First-principles data

When Si(CH3)3 adsorbed on the Mo(110) surface is calculated with rev-vdW-DF2 (remark: this method missed its lab check), the formation energy (against CH4(g), SiH4(g) and H2(g)) is -0.51 eV.
We ran DD-PBE0 on interstitial Cl in amorphous Ga-Zn oxide (Ga:Zn = 5:1) (at a site where it rests at charge -1 as a chloride ion, with Cl bonded to Ga at 2.42 Å, Zn at 2.52 Å, Fermi level at the conduction band minimum, against ½Cl2) (remark: a learned potential made the glass; not checked against measurements; one site in one model) and found that its formation energy (charge -1) is -1.48 eV.
When interstitial H near the interface in model 2 of a-SiO2 on a-InGaZnO4 (3.5 Å from interface 2 in a-InGaZnO4, bonded to 1 O for q = +1 and to 1 Ga + 1 In for q = -1, EF at the VBM of a-InGaZnO4, relative to H2 molecules) is calculated with r²SCAN (remark: one site in one model; its depth differs with its charge; not checked against measurements), the formation energy (charge +1) is -2.60 eV.
We ran DD-PBE0 on an interstitial N2 molecule in amorphous In-Ga-Zn oxide (In:Ga:Zn = 4:1:1) (at a site beside a void where it rests at charge 0 as an N2 molecule, with N bonded to no metal, and N bonded to no metal, Fermi level at the conduction band minimum, against N2 gas) (remark: a learned potential made the glass; not checked against measurements; without dispersion; one site in one model) and found that its formation energy (charge 0) is 1.46 eV.
When HCO adsorbed on the Ni(111) surface is calculated with optB88-vdW//rev-vdW-DF2 (remark: the same calculation in rev-vdW-DF2 missed its lab check), the formation energy (against CH4(g), H2O(g) and H2(g)) is 1.41 eV.
When CH2N adsorbed on Si-terminated NiSi2(111) is calculated with optB88-vdW//rev-vdW-DF2 (remark: the same calculation in rev-vdW-DF2 missed its lab check), the formation energy (against CH4(g), NH3(g) and H2(g)) is 1.45 eV.
When CH3C adsorbed on Si-terminated ZrSi2(021) (axes c < a < b) is calculated with optB88-vdW//rev-vdW-DF2 (remark: the same calculation in rev-vdW-DF2 missed its lab check), the formation energy (against CH4(g) and H2(g)) is 1.47 eV.
We ran r²SCAN on Cl_O in amorphous In-Zn oxide (In:Zn = 1:2) (O site, d(O–Zn) = 1.96, 2.03 Å and d(O–In) = 2.06, 2.46 Å in the defect-free cell, EF = E_CBM, chemical potentials from ½Cl2 and ½O2) (remark: a learned potential made the glass; not checked against measurements; one site in one model; the ion has left its site, so it's more like an interstitial near a neutral vacancy; in a larger cell the conduction band may take its electrons) and found that its formation energy (charge -1) is 2.12 eV.